Calculated properties

Within r²SCAN, a (110)-oriented Ca2ZnN2 surface in I4/mmm is found to have a r2SCAN energy change on adsorption of NH3 without dissociation of -0.59 eV.

Within r²SCAN, a (11-20)-oriented Sc6GeS5 surface in P6_322 is found to have a r2SCAN energy change on adsorption of NH3 without dissociation of -1.12 eV.

Within r²SCAN, a (0001)-oriented V2Mn3As3 surface in P6_3/mcm is found to have a r2SCAN energy change on adsorption of NH3 without dissociation of -1.09 eV.

a (10-10)-oriented Sc4As3Se surface in P-3m1 was studied in r²SCAN, where its r2SCAN energy change on adsorption of NH3 without dissociation equals -1.12 eV.